First-principles data

Within HSE06 ΔSCF on r2SCAN+rVV10 geometries, a surface O atom (bonded to H and Zr; accepting an H bond from O; 0.4 Å above the adsorbate-free surface's top heavy atom) beside intact adsorbed 1,3-dimethylimidazol-2-ylidene on hydroxylated monoclinic ZrO2(-111) surface (4.5 bridging OH/nm²) (coverage 0.75 × 10¹⁴ cm⁻²) (remark: its lab check passed, but had no case like this; a bond of the surface opens) is found to have an O 1s binding energy (referenced to the vacuum level of the adsorbate-free surface, calibrated to one measured line) of 535.32 eV and an O 1s binding energy shift relative to the substrate peak of 0.69 eV. Within HSE06 ΔSCF on r2SCAN geometries, Ge on La's site next to Y on La's site in hexagonal La2O3 (P-3m1) (charge +1, atom: Ge with 4 O at 1.76 to 1.81 Å, part of the defect) (remark: such values missed their lab check) is found to have a Ge 2p XPS chemical shift vs. Ge on the La site (q = +1) of -0.07 eV. Within r2SCAN+rVV10, the reaction H(surface) + 1/2 Cl2(g) → Cl(surface) + 1/2 H2(g) on diamond(111), with one H on each top C atom, after replacing 4.6 H per nm² by Cl (0.88 nm² slab cell) (remark: this method missed its lab check on metals) is found to have an integral reaction energy at this coverage, averaged from zero coverage of -0.32 eV. Ti(CH3)Cl3 adsorbed on Al-terminated γ-TiAl(110) precovered with 3.7 CH3CH(CH2)CH3 per nm² (slab cell with a surface area of 1.37 nm²) was studied in RPBE//rev-vdW-DF2 (remark: the same calculation in rev-vdW-DF2 missed its lab check on clean surfaces; the layer rearranges into a higher form than its reference, and a lower one may exist; may include a further rebuilding of the surface), where its E_ads (negative if bound) equals 2.03 eV and its shift in adsorption energy vs. the clean surface (positive if weaker) equals 3.16 eV. Within PBE0-D3(BJ)/SMD//B3LYP-D4, the aqueous cleavage of the Hf-O bond of Hf(OH)3-OY(OH)2(H2O) (a cluster model of doped or mixed HfO2) by F⁻ (3 additional explicit H₂O, etchant at 1 mol L⁻¹, path starting with binding of the new group at the metal center) (remark: this method missed its lab check; the change with temperature is unreliable; the metal has fewer neighbors than in many solids, so may react far more easily than its film; the metal may hold too few waters; ωB97M-V's barriers on metals are below measured ones; forms with a further bridge, which can be much lower, were left out) is found to have a lg(k/s⁻¹) per bond from Eyring theory at 80 °C and c(etchant) = 1 mol/L of 6.8. Within r2SCAN+rVV10, a shorted capacitor of wurtzite Al0.67Sc0.33N (0001) on Al(111) and under Ru(0001) (8 cation planes thick, ordered alloy with zigzag chains of the rarer cation, fcc Al and hcp Ru strained to fit the film, abrupt single-domain model, polarized away from the top interface) (remark: not checked against measurements) is found to have a P_⊥(mid-film)/P_⊥(bulk) of 98 %. A Sc dopant on an As site in monoclinic As2Se3 (P2_1/c) (4e Wyckoff site, 3 Se neighbours, mean distance 2.42 Å) was studied in DD-RSH-CAM (remark: a charge may not be stable; a further charge may be stable), where its minimum stable charge q_min equals -1 e. Within HSE06, a missing Ge atom next to a Si dopant on a Ge site in tetragonal GeO2 (charge state -3, total spin 1/2, approximate point group C1) is found to have a N↑ − N↓ summed over all Ge atoms of -0.01 electrons, a N↑ − N↓ summed over all O atoms of 1.02 electrons and a N↑ − N↓ summed over all Si atoms of -0.01 electrons. Within PBEsol on rescaled r2SCAN geometries, an additional C atom in a-Ta4N5 (in one cell, at the highest saddle of the easiest endless path, with nearby atoms N 1.44, Ta 2.03, Ta 2.16, Ta 2.26, Ta 2.44 Å away, without zero-point energy) (remark: not checked against measurements; a cell of the glass isn't fully settled; the settled glass's own saddles weren't calculated, which makes the barrier unsure; a most stable site has a host atom moved to another place, and a lower one may have been missed; an unconverged hop may be higher; for H in metallic glasses such barriers are mostly above the measured ones; a learned potential made the glass) is found to have a diffusion activation energy of 3.25 eV. Within LAK on r2SCAN geometries, a Zn atom (bonded to 4 O; 3.45 Å from the defect) at an O vacancy (charge +2; the missing O was bonded to 4 Zn; nearest metals Zn at 2.1 Å, Zn at 2.4 Å, Zn at 2.5 Å, Zn at 3.1 Å and Zn at 3.2 Å) in indium zinc oxide (amorphous, 1 In per 5 Zn) (remark: such values missed their lab check; a learned potential made the glass; includes a lasting rearrangement of the glass) is found to have a ⁶⁷Zn C_Q of -14.8 MHz. Within RPBE//r2SCAN+rVV10, the ligand transfer F* + Ga(NMe2)3 → NMe2* + GaF(NMe2)2, which hands NMe2 to a top Ga atom (originally bonded to 3 F and 2 O) on fluorinated β-Ga2O3(010), with 11.6 F per nm² (1.37 nm² cell) (remark: not checked against measurements; the surface is metastable, as it has a lower form) is found to have an adsorption energy before reaction (negative if bound) of -1.18 eV, an E_rxn, isolated reactants to isolated products of -0.89 eV, a reaction energy to the adsorbed products, referenced to the separated reactants, excluding desorption of -1.06 eV and a ΔE_des of the gaseous product of 0.17 eV. 2H-MoTe2 (P63/mmc) with As on 1% of the Te sites (2.6×10²⁰ cm⁻³) (bulk layered crystal, periodic array of neutral dopants, at the undoped r2SCAN+rVV10 lattice, no spin-orbit coupling) was studied in TASK on r2SCAN+rVV10 geometries (remark: not checked against measurements), where its projection of the CBM state onto As equals 0.1 % and its spin splitting at the bottom of the conduction band (E_minority − E_majority) equals 0.001 eV. [Fe(C3H2O4)(OH)(H2O)2]⁻(aq) (trigonal bipyramidal, quintet, ligand bound by 2 carboxyl O; ligand, in any protonation state: malonate) was studied in B3LYP-D4/C-PCM with no outer waters, where its minimum Fe–O_carboxyl bond distance equals 2.060 Å, its longest bonded Fe–O(carboxy) distance equals 2.132 Å, its bond length R(Fe–OH) equals 1.928 Å, its shortest iron–water bond length equals 2.163 Å and its Fe–H2O bond length (max) equals 2.240 Å. Within harmonic transition-state theory on optB88-vdW//rev-vdW-DF2, the reaction Pt(cod)* + O* → Pt* + cyclo[CH(O)CH2CH2CHCHCH2CH2CH]* on Pt(111) (cod: 1,5-cyclooctadiene) (remark: the same calculation in rev-vdW-DF2 missed its lab check on barriers; the saddle is only one stage's, and another may be higher; DFT didn't follow the whole path) is found to have a log10 of the forward rate constant in site⁻¹ s⁻¹ at 200 °C and unit coverages of -14.8, a log10 of the forward rate constant in site⁻¹ s⁻¹ at 300 °C and unit coverages of -10.2, a log10 of the forward rate constant in site⁻¹ s⁻¹ at 400 °C and unit coverages of -6.9 and a log10 of the reverse rate coefficient in s⁻¹ per surface site at 300 °C, for unit coverages of the reacting species of 3.0. One H2O molecule in borosilicate glass with four B to 15 Si (modelled as Si30B8O72) (at one cell's bottleneck, in a ring of 6 Si, 4 B and 10 O atoms, centred 1.55 Å from the nearest atom of the undisturbed glass, closest contact H to O 1.86 Å) was studied in r2SCAN on r2SCAN+rVV10 geometries (remark: not checked against measurements; the glass is a bond-switching model; a lower path may be missing), where its E_a for permeation (highest transition state on the easiest route through the glass vs. the free gas) equals 0.31 eV and its diffusion barrier (highest point on the lowest-barrier path through the glass, relative to the lowest-energy site) equals 0.95 eV. The ligand transfer F* + BBr3 → Br* + BFBr2, which hands Br to a top Al atom (originally bonded to 5 F) on α-AlF3(01-12) at its fivefold site (1.92 nm² cell) was studied in rev-vdW-DF2//r2SCAN+rVV10 (remark: not checked against measurements), where its energy of the deepest well located, relative to the separated reactants equals -1.23 eV.